* magnesium cyanamide (01-12) [R-3m]/lead selenide (100) [Fm-3m] interface: r²SCAN+rVV10 with HSE06 band edges ΔEv (MgCN2 relative to PbSe) -1.85 eV
* calcium/aluminum antimonide (110) contact: r²SCAN with HSE06 band edges (remark: this method failed a lab check: a barrier's change between two contacts on one III–V crystal; this method failed a lab check: a barrier's change between two nitrides or other such compounds on Si or Ge) n-type Schottky barrier height 0.63 eV, p-type Schottky barrier height 0.94 eV